DFT results

Task: estimate the DFT-r2SCAN result for Ca2FeO3Br [P4/nmm].
Answer: lowest optical vibration at Γ 46 cm⁻¹

Task: estimate the r2SCAN, from the Fermi surface result for hexagonal RhB.
Answer: mean plasma frequency 4.84 eV

Q: What does HSE06 with spin-orbit coupling give for chalcopyrite-type BeSiP2?
A: The density-of-states mass of the n side's electrons is 0.91 mₑ and the computed excess of its least direct gap over that gap is 0.00 eV.

Q: What does Boltzmann equation in r2SCAN+rVV10 give for ordered ZnSe0.75S0.25 [P-43m] (temperature: 300, grain: 20)?
A: The mean lattice thermal conductivity at 300 K by the Boltzmann equation in r2SCAN is 17.98 W/(m K), the lattice thermal conductivity in its worst direction at 300 K by the Boltzmann equation in r2SCAN is 17.98 W/(m K), the ratio of the best direction's lattice thermal conductivity to the worst's at 300 K by the Boltzmann equation in r2SCAN is 1.00, the mean width of the phonons, as a share of their frequency, at 300 K by the Boltzmann equation in r2SCAN is 1.30 %, the share of the lattice thermal conductivity that is tunnelling between modes at 300 K by the Boltzmann equation in r2SCAN is 2.00 % and the mean lattice thermal conductivity in r2SCAN with dispersion forces at 300 K in grains of 20 nm is 3.43 W/(m K).

Task: estimate the DFT-HSE06 result for LN-type ZnSnO3.
Answer: computed least direct gap 3.13 eV
In experiments on it, the band gap is 3.4 eV.

Task: estimate the DFT-r2SCAN result for Ni5Pt4 [I4/mmm].
Answer: largest atomic moment 1.01 μB, magnetisation 0.59 T, size of the spin polarisation at Fermi level 75 % and lead of parallel spins over the best other order 14 meV per magnetic atom

Task: estimate the DFT-r2SCAN result for Sc2GeO5 [Amm2].
Answer: magnetic moment 0.0 μB per atom

Q: What does r2SCAN+rVV10 give for corundum-type In2O3 [R-3c]?
A: The computed band gap is 1.8 eV.
Experimentally, it has a band gap of 3.0 eV (corundum type, approximate).